With r²SCAN, we obtain for monoclinic Nb₂IrZn₂Ga (space group C2/m) a net magnetic moment μ of 0.00 μ_B/atom.